Computed values

KInSe2 (#115); WC; frequency of the lowest Γ-point optical mode (negative values denote imaginary frequencies): 35.30 cm-1
HgIn2Se4 (#82); PBE; frequency of the lowest Γ-point optical mode (negative values denote imaginary frequencies): 43.17 cm-1
MnCu3 (#221); PBE (remark: not the ground state); frequency of the lowest Γ-point optical mode (negative values denote imaginary frequencies): 150.1 cm-1
OsAl2 (I4/mmm), +1.6% biaxial strain in the (001) plane; PET-OMAD-S (machine-learned potential); frequency of the lowest Γ-point optical mode (negative values denote imaginary frequencies): 235.8 cm-1